With PBEsol, we obtain for Al2IrRh in Fm-3m, #225 a room-temperature resistivity of 5.3 uOhm cm.